formula & system & functional & remark & n-type Schottky barrier with polarisation pointing away from the interface [eV] & electron barrier Φ$_{e}$ at the interface with positive bound polarization charge [eV] & p-type SBH (polarization away from the interface) [eV] & hole injection barrier at the electrode to which the polarization points [eV] \\
\hline
metal-ferroelectric-metal stack of (001)-oriented P4mm PbTiO$_{3}$ and Pt(001) electrodes at zero bias & 17 cation planes thick, ending in TiO2, fcc Pt strained to fit the film, abrupt single-domain model, with Zr in place of all the outermost cations at its top interface, polarized away from the top interface & RPBE on r2SCAN+rVV10 geometries & the same calculation in HSE06 missed its lab check & 0.42 & 0.39 & 1.36 & 1.39 \\
a shorted capacitor of wurtzite Al0.67Sc0.33N (0001) between TiN(001) electrodes & 8 cation planes thick, ordered alloy with zigzag chains of the rarer cation, rock-salt TiN strained to fit the film, abrupt single-domain model & RPBE on r2SCAN+rVV10 geometries & the same calculation in HSE06 missed its lab check; the electrode is strained by up to 5.6%; a band edge is near the Fermi level in r2SCAN+rVV10, so carriers may spill into the film & 1.02 & 0.05 & 1.64 & 2.61 \\
short-circuited Al(111)/wurtzite AlN(0001)/Al(111) capacitor & single-domain film of 10 cation layers, abrupt interfaces, fcc-Al coherently strained to the film & PBEsol with a finer k-mesh on r2SCAN+rVV10 geometries & the same calculation in HSE06 missed its lab check; an electrode reconstructed & 1.82 & 1.91 & 2.40 & 2.31 \\
tetragonal (P4mm) PbTiO$_{3}$(001) sandwiched between RuO$_{2}$-terminated SrRuO$_{3}$(001) electrodes under short-circuit conditions & 17 cation planes thick, ending in PbO, cubic perovskite SrRuO3 strained to fit the film, abrupt single-domain model, with Sr in place of all the outermost cations at its top interface, polarized away from the top interface & TASK on r2SCAN+rVV10 geometries & the same calculation in HSE06 missed its lab check; sensitive to spin; a band edge is near the Fermi level in r2SCAN+rVV10, so carriers may spill into the film & 1.95 & 0.31 & 0.51 & 2.15 \\